Computed values

According to r²SCAN, tetragonal Zn₅In₂Te₈ [No. 119] has a compression modulus of 39 GPa.